elpasolite CrNaK₂F₆, Sn(Cr) defect, 1 in 4 / PBEsol+DMFT / long-time d-shell moment in the paramagnet (maximum over sites): 2.927 μ_B / maximum short-time (τ = 0) d-shell moment: 3.007 μ_B
wolframite-type nickel molybdate in P2/c, Au(Mo) defect, 1 in 4 / PBEsol+DMFT (remark: not the ground state) / long-time d-shell moment in the paramagnet (maximum over sites): 1.769 μ_B / maximum short-time (τ = 0) d-shell moment: 1.843 μ_B
Cr₂MnGeSe₆ in R3 / PBEsol+DMFT / long-time d-shell moment in the paramagnet (maximum over sites): 4.022 μ_B / maximum short-time (τ = 0) d-shell moment: 4.126 μ_B
Ni₂SmSb₂ in P4/nmm, (100)-oriented surface, 4.4 Å film / PBEsol+DMFT (remark: not the ground state) / long-time d-shell moment in the paramagnet (maximum over sites): 0.086 μ_B / maximum short-time (τ = 0) d-shell moment: 0.990 μ_B / quasiparticle mass enhancement factor m*/mb: 1.250